First-principles data

MgGe2ZnO4 [P3m1] was studied in PBE, where its effective mass of electrons equals 0.53 m₀. Within PBEsol, CsSrBr3 [Pnma] is found to have an effective mass of electrons of 0.34 m₀. RbBiO2 [R-3m] was studied in PBE+D3(BJ), where its effective mass of electrons equals 0.32 m₀. Within TPSS, KMgYN2 [P-4m2] (P = 4 GPa) is found to have an effective mass of electrons of 0.33 m₀.